Simulation summary

Calculations on Li3SbS4 (lithium thioantimonate) (P-43m, No. 215) with LDA yield a birefringence (extraordinary less ordinary index) of 0.000.

Calculations on Bi2MgSrRb2 (P-4m2, No. 115) with PBE0 yield an elastic constant C33 of 27.54 GPa, an elastic constant C44 of 6.89 GPa, a Poisson's ratio (Hill average) of 0.268, a longitudinal speed of sound in a polycrystal of 2.558 km/s, a transverse speed of sound in a polycrystal of 1.441 km/s and an elastic Debye temperature of 137.7 K.

With WC, we obtain for CaZrN2 (R-3m) (at 8 GPa) a lowest optical phonon at the zone centre (negative if imaginary) of 172.1 cm⁻¹.

Calculations on Zn2Pt (I4/mmm, No. 139) with r2SCAN yield a formation energy of -0.4 eV/atom.